optB88-vdW//rev-vdW-DF2 run on cyclic adsorbate cyclo[CH₂CH₂CHCHCH] on a Co(0001) slab (remark: the same calculation in rev-vdW-DF2 missed its lab check) finished: energy of formation from CH₄(g) and H₂(g) = 4.20 eV
r2SCAN+rVV10//rev-vdW-DF2 run on N(CH₃)₂ adsorbed on the W(110) surface (remark: the same calculation in rev-vdW-DF2 missed its lab check) finished: formation energy E_f with respect to gaseous CH₄, NH₃ and H₂ = 0.57 eV
HSE06 (relaxed in HSE06) run on O₂ molecule at an interstitial site in amorphous InGaZnO with an In:Ga:Zn ratio of 2:1:1, adjacent to a void, where the 0 charge state is a spin-triplet O₂ molecule with one O coordinated to no cation and the other to Zn at 2.49 Å, Fermi energy at the conduction band edge, with respect to gaseous O₂ (remark: a learned potential made the glass; not checked against measurements, and a related check on crystals missed; without dispersion; one site in one model) finished: formation energy in charge state 0 = 1.26 eV, formation energy in charge state -1 = 0.83 eV
r2SCAN+rVV10//rev-vdW-DF2 run on NH adsorbate on NbSi₂(101̄2), Si-terminated (remark: the same calculation in rev-vdW-DF2 missed its lab check; the surface itself rearranges) finished: energy of formation from NH₃(g) and H₂(g) = -1.01 eV
RPBE//rev-vdW-DF2 run on CH₃CH(CH)CH₃* on γ-TiAl(110) with Al termination (remark: the same calculation in rev-vdW-DF2 missed its lab check) finished: energy of formation from CH₄(g) and H₂(g) = 3.83 eV
HSE06 run on O₂ interstitial in amorphous In-Zn oxide with a cation ratio of In:Zn = 1:2, at a site beside a void where it rests at charge 0 as a triplet O2 molecule, with O bonded to In at 2.52 Å, In at 2.55 Å, and O bonded to Zn at 2.49 Å, Fermi level at the conduction band minimum, against O2 gas (remark: a learned potential made the glass; not checked against measurements, and a related check on crystals missed; without dispersion; one site in one model; includes a lasting rearrangement of the glass) finished: formation energy in charge state -2 = 0.29 eV
optB88-vdW//rev-vdW-DF2 run on CH₂C(O)O adsorbed on the Cu(111) surface (remark: the same calculation in rev-vdW-DF2 missed its lab check) finished: formation energy E_f with respect to gaseous CH₄, H₂O and H₂ = 2.95 eV
HISS run on interstitial O in amorphous In-Ga-Zn oxide (In:Ga:Zn = 10:1:1), at a site where it rests at charge 0 as a peroxide ion, with O bonded to In at 2.18 Å, In at 2.26 Å, and O bonded to In at 2.16 Å, In at 2.22 Å, Fermi level at the conduction band minimum, against ½O2 (remark: a learned potential made the glass; not checked against measurements, and a related check on crystals missed; a single hole may be bound too weakly; one site in one model) finished: formation energy in charge state -1 = 0.50 eV
optB88-vdW//rev-vdW-DF2 run on CHNC adsorbed on the Rh(111) surface (remark: the same calculation in rev-vdW-DF2 missed its lab check) finished: formation energy E_f with respect to gaseous CH₄, NH₃ and H₂ = 3.56 eV
optB88-vdW//rev-vdW-DF2 run on adsorbed NH on ε-TaN(101̄1) (N termination) (remark: the same calculation in rev-vdW-DF2 missed its lab check) finished: energy of formation from NH₃(g) and H₂(g) = -1.73 eV
r2SCAN run on O-O dimer formed by self-trapped holes (peroxide, defect charge +2) in an amorphous oxide with cation ratio In:Ga:Zn = 1:3:6, on atoms within a few Å of an O site at the top of the valence band, originally bonded to Ga at 1.87 Å, Zn at 1.94 Å, Zn at 1.95 Å, Zn at 2.24 Å, Fermi level at the conduction band minimum, against the perfect film (remark: a learned potential made the glass; not checked against measurements, and a related check on crystals missed; one site in one model) finished: formation energy in charge state +2 = 3.26 eV
DD-PBE0 run on O-site F in amorphous In-Ga mixed oxide ([In]:[Ga] = 2:1), O site, pre-defect bonds 1.86/1.94 Å to Ga and 2.26 Å to In, E_F = E_C, vs. ½F₂ and ½O₂ (remark: a learned potential made the glass; not checked against measurements; one site in one model; includes a lasting rearrangement of the glass) finished: formation energy in charge state -1 = 1.16 eV